Simulation summary

PrNdTe2 (R3m) was studied in r²SCAN+rVV10, where its bulk modulus equals 63 GPa.
Within DFT-r2SCAN, ZnTaNbO6 (P1) is found to have a bulk modulus of 90 GPa.
Within DFT-r2SCAN, Sc2Be4C5 (C2/m) is found to have a bulk modulus of 139 GPa.
WMn3B4 (Pm) was studied in DFT-r2SCAN, where its bulk modulus equals 255 GPa.
Within DFT-r2SCAN, KCuZn12 (Fm-3c) is found to have a bulk modulus of 80 GPa.
Within DFT-r2SCAN, Ba3Sc2Ir2O12 (Pn-3m) is found to have a bulk modulus of 156 GPa.
Within r²SCAN+rVV10, Ga8Te7Se5 (P1) is found to have a bulk modulus of 32 GPa.
GaAl4P5 (Imm2) was studied in r²SCAN+rVV10, where its bulk modulus equals 91 GPa.
TiCu3Si (P4/nmm) was studied in DFT-r2SCAN, where its bulk modulus equals 160 GPa.
Bi2SnS4 (R-3m) was studied in r²SCAN+rVV10, where its bulk modulus equals 40 GPa.
Within DFT-r2SCAN, iridium diphosphide (Fdd2) is found to have a bulk modulus of 206 GPa.
In2GeCl6 (Fm-3m) was studied in r²SCAN+rVV10, where its bulk modulus equals 22 GPa.
Within DFT-r2SCAN, zirconium dibromide (P63/mmc) is found to have a bulk modulus of 24 GPa.
Within r²SCAN+rVV10, CsRb2BaBi4O12 (P4/mmm) is found to have a bulk modulus of 119 GPa.
Within DFT-r2SCAN, Re3CN (P-3m1) is found to have a bulk modulus of 401 GPa.
Within r²SCAN+U, CaCo6O12 (C2/m) is found to have a bulk modulus of 80 GPa.
Within DFT-r2SCAN, CuAl3Sb2Te2 (Pmc21) is found to have a bulk modulus of 55 GPa.
LiY3C (Pm-3m) was studied in DFT-r2SCAN, where its bulk modulus equals 62 GPa.
Within DFT-r2SCAN, CaAl3 (R-3m) is found to have a bulk modulus of 64 GPa.
CoMn5O4 (P4mm) was studied in DFT-r2SCAN, where its bulk modulus equals 120 GPa.
Within DFT-r2SCAN, Tl2Si2O7 (C2/m) is found to have a bulk modulus of 143 GPa.
HfNb (Pm-3m) was studied in DFT-r2SCAN, where its bulk modulus equals 91 GPa.
Mg6Ni5O12 (P31) was studied in r²SCAN+U, where its bulk modulus equals 171 GPa.
Within r²SCAN+rVV10, ScInSe2 (R-3m) is found to have a bulk modulus of 48 GPa.
LiMg4Ru2H13 (P63/mmc) was studied in r²SCAN+rVV10, where its bulk modulus equals 68 GPa.
Within DFT-r2SCAN, Cu2SiTe3 (Cc) is found to have a bulk modulus of 58 GPa.
Within r²SCAN+rVV10, NbTeI (P31m) is found to have a bulk modulus of 31 GPa.
Within DFT-PBEsol, Li2AgAu (Fm-3m) is found to have a bulk modulus of 61 GPa.
LiAuGe2Cl6 (R-3) was studied in DFT-r2SCAN, where its bulk modulus equals 9 GPa.
Within r²SCAN+rVV10, GaAl2Si4As3 (R3m) is found to have a bulk modulus of 84 GPa.
Within DFT-r2SCAN, lutetium tetraboride (P4/mbm) is found to have a bulk modulus of 187 GPa.
Within r²SCAN+U, Au4WO5 (I-4) is found to have a bulk modulus of 18 GPa.